The reaction C3H9OSi* + H2 → C3H10OSi + H* at a full inhibitor layer of chlorotrimethylsilane (bound by SiMe3Cl + H* → SiC3H9* + HCl; 2.7 per nm²) on amorphous Al₂O₃ surface bearing 7.2 OH groups per nm² (1.11 nm² supercell) was studied in r²SCAN+rVV10 (remark: one patch of a glass that a learned potential made; the slab has a lower form), where its QTAIM charge of the reacting Al atom at the transition state equals 2.59 e and its QTAIM charge of the reacting O atom at the transition state equals -1.53 e.